DFT results

When a Ga atom (bonded to 4 O; 3.12 Å from the defect) at an O vacancy with one H 2.9 Å away (charge -1; as H on metal; the missing O was bonded to 3 Ga; the metals nearest to the vacant site are Ga at 1.5 Å, Ga at 1.6 Å, Ga at 2.1 Å, Ga at 3.1 Å and Ga at 3.5 Å) in a-GaZnO (Ga:Zn = 5:1) is calculated with r2SCAN meta-GGA (remark: such values missed their lab check; a learned potential made the glass; metals trap two of the electrons), the quadrupole coupling C_Q of ⁷¹Ga is -23.8 MHz and the field-gradient asymmetry η is 0.61.
When a Ga atom (bonded to 5 O; 3.64 Å from the defect) at an O vacancy holding one H (charge +1; as H on metal; the missing O was bonded to 3 Ga; nearest metals Ga at 1.9 Å, Ga at 1.9 Å, Ga at 2.6 Å, In at 3.2 Å and Ga at 3.3 Å) in a-InGaO (In:Ga = 1:2) is calculated with HSE06 on r²SCAN geometries (remark: such values missed their lab check; a learned potential made the glass), the quadrupole coupling C_Q of ⁷¹Ga is -17.7 MHz.
When a Ga atom (bonded to 5 O; 3.87 Å from the defect) at an O vacancy (charge 0; the missing O was bonded to 3 Ga; nearest metals Ga at 1.7 Å, Ga at 2.2 Å, Ga at 2.2 Å, Ga at 3.4 Å and Ga at 3.5 Å) in a-InGaO (In:Ga = 1:5) is calculated with LAK on r²SCAN geometries (remark: such values missed their lab check; a learned potential made the glass; includes a lasting rearrangement of the glass), the quadrupole coupling C_Q of ⁷¹Ga is 20.4 MHz.
We ran LAK on r²SCAN geometries on a Ga atom (bonded to 5 O at 1.82 to 2.20 Å) in amorphous Ga2O3 (defect-free, quenched sample 8) (remark: such values missed their lab check; a learned potential made the glass) and found that its quadrupole coupling C_Q of ⁷¹Ga is -26.4 MHz.
We ran r²SCAN with semicore states on a Ga atom (bonded to 4 O at 1.80 to 1.87 Å) (the lower in coupling of 2 such) in amorphous In-Ga-Zn oxide (In:Ga:Zn = 1:4:1) (defect-free, quenched sample 6) (remark: such values missed their lab check; a learned potential made the glass; the sign means little, as η is near 1) and found that its quadrupole coupling C_Q of ⁷¹Ga is 17.3 MHz.
We ran r2SCAN meta-GGA on a Ga atom (with a share of the trapped electrons; neighbours O at 1.88, 1.88 and 2.07 Å; nearest metal In at 2.72 Å; 1.45 Å from the defect) at an O vacancy (charge 0; the missing O was bonded to 2 In and 1 Ga; nearest metals Ga at 1.5 Å, In at 2.4 Å, In at 2.5 Å, Zn at 2.9 Å and Ga at 2.9 Å) in In-Ga-Zn oxide (amorphous, 2:3:1 metal atomic ratio) (remark: such values missed their lab check; a learned potential made the glass) and found that its quadrupole coupling C_Q of ⁷¹Ga is 22.6 MHz and its field-gradient asymmetry η is 0.11.